Calculated properties

Formula & Symmetry & Case & Theory & Remark & Electron affinity [eV] \\
\hline
RbSb2 & No. 12 & (110) surface plane, 4.0 Å film & HSE06 & doubtful: the k-mesh, or the interpolation on it, may be too coarse & 3.27 \\